DFT results

With PBEsol ΔSCF on r2SCAN+rVV10 geometries, we obtain for a surface Ir atom (bonded to 9 Ir, and to C of the adsorbate; 0.1 Å above the adsorbate-free surface's top heavy atom) beside reacted ZnEt2 (split into C2H5Zn (on Ir) and C2H5 (on Ir)) on clean Ir(111) (coverage 0.98 per nm²) (remark: its lab check passed, but had no case like this; other products may be lower) an Ir 4f7/2 core-level binding energy relative to EF (calibrated against one experimental peak) of 60.49 eV and an Ir 4f7/2 binding energy shift relative to the substrate peak of -0.32 eV.